Task: estimate the r2SCAN+rVV10 result for the (10-14) surface of Ca3MoO6 (R3) (remark: may be polar).
Answer: surface energy per unit area 1.28 J m⁻²

Q: What does r2SCAN+rVV10 give for tetragonal AgHg$_{2}$BSe$_{4}$ (110) (No. 82)?
A: The surface energy per unit area is 0.49 J m⁻².

Task: estimate the r2SCAN result for monoclinic Y$_{15}$RuO$_{16}$(O$_{2}$)$_{8}$ (010) (No. 8).
Answer: surface energy per unit area 1.33 J m⁻²

Task: estimate the r2SCAN result for the (010) surface of ZnPdP2O7 (Imma) (remark: may be polar).
Answer: surface energy per unit area 1.84 J m⁻²

Q: What does r2SCAN give for rhombohedral Y$_{6}$UO$_{12}$ (0001) (No. 148)?
A: The surface energy per unit area is 0.88 J m⁻².

Task: estimate the r2SCAN result for the (101) surface of Zr4IrCu (I422).
Answer: surface energy per unit area 1.83 J m⁻²

Q: What does r2SCAN give for monoclinic Ta$_{6}$Nb$_{3}$Ru (10-2) (No. 11)?
A: The surface energy per unit area is 2.55 J m⁻².

Task: estimate the r2SCAN result for orthorhombic NiPdGe (210) (No. 62) (treated as non-magnetic).
Answer: surface energy per unit area 1.36 J m⁻²

Q: What does r2SCAN give for the (121) surface of Y12Ag5In (Immm)?
A: The surface energy per unit area is 1.11 J m⁻².

Task: estimate the r2SCAN result for tetragonal V$_{3}$Si (100) (No. 86).
Answer: surface energy per unit area 2.51 J m⁻²

Q: What does r2SCAN+rVV10 give for hexagonal antiperovskite Ba$_{3}$SbN (11-20)?
A: The surface energy per unit area is 0.70 J m⁻².

Q: What does r2SCAN+rVV10 give for trigonal SnTe$_{5}$ (01-14) (No. 164)?
A: The surface energy per unit area is 0.34 J m⁻².

Task: estimate the r2SCAN result for B2 ScAl (211) (No. 221).
Answer: surface energy per unit area 1.50 J m⁻²

Q: What does r2SCAN+rVV10 give for the (110) surface of Na3AlP2 (Ibam)?
A: The surface energy per unit area is 0.61 J m⁻².

Task: estimate the r2SCAN result for orthorhombic Ca$_{23}$ZnHf$_{4}$O$_{32}$ (100) (No. 38).
Answer: surface energy per unit area 0.83 J m⁻²

Task: estimate the r2SCAN+rVV10 result for the (001) surface of MgHgCd2Se4 (I-42m).
Answer: surface energy per unit area 0.59 J m⁻²

Q: What does r2SCAN give for spinel ZnSc$_{2}$S$_{4}$ (100) (remark: may be polar)?
A: The surface energy per unit area is 0.80 J m⁻².

Q: What does r2SCAN give for the (001) surface of NbCoB2 (Pnma)?
A: The surface energy per unit area is 2.73 J m⁻².

Q: What does r2SCAN+D4 give for rhombohedral C (0001) (No. 166)?
A: The surface energy per unit area is 0.15 J m⁻².
Experiment gives C (graphite, P63/mmc) a surface energy of 0.11 J/m² ((0001) face, basal plane, approximate).

Task: estimate the r2SCAN result for the (110) surface of CsCl-type IrGa (Pm-3m).
Answer: surface energy per unit area 1.16 J m⁻²

Task: estimate the r2SCAN+rVV10 result for monoclinic Na$_{2}$HfTe$_{3}$ (021) (No. 12).
Answer: surface energy per unit area 0.44 J m⁻²

Task: estimate the r2SCAN result for tetragonal Li$_{2}$Sr$_{2}$Nb$_{3}$O$_{10}$ (100) (No. 139).
Answer: surface energy per unit area 1.03 J m⁻²

Task: estimate the r2SCAN result for the (023) surface of Hf2ZrAs (Cmcm).
Answer: surface energy per unit area 2.04 J m⁻²

Q: What does rev-vdW-DF2 give for the (0001) surface of Y3C2 (P-3m1)?
A: The surface energy per unit area is 0.61 J m⁻².

Task: estimate the r2SCAN+rVV10 result for tetragonal La$_{4}$InTe$_{3}$ (100) (No. 139).
Answer: surface energy per unit area 0.65 J m⁻²

Q: What does r2SCAN give for hexagonal PtTl (20-21) (No. 194)?
A: The surface energy per unit area is 0.88 J m⁻².

Task: estimate the r2SCAN result for the (10-11) surface of TiP-type ZrAs (P63/mmc).
Answer: surface energy per unit area 1.35 J m⁻²

Q: What does r2SCAN+rVV10 give for orthorhombic Sc$_{4}$TlS$_{2}$ (011) (No. 63)?
A: The surface energy per unit area is 1.34 J m⁻².

Task: estimate the r2SCAN+rVV10 result for orthorhombic Na$_{2}$MgBr$_{2}$Cl$_{2}$ (111) (No. 55).
Answer: surface energy per unit area 0.26 J m⁻²

Q: What does r2SCAN+rVV10 give for orthorhombic CsBaI$_{3}$ (132) (No. 63) (remark: perhaps lowered by a distortion)?
A: The surface energy per unit area is 0.27 J m⁻².

Q: What does r2SCAN give for the (100) surface of LaCu2Sn2 (P4/nmm)?
A: The surface energy per unit area is 1.00 J m⁻².

Q: What does r2SCAN give for pyrite-type NiP$_{2}$ (111) (treated as non-magnetic)?
A: The surface energy per unit area is 1.43 J m⁻².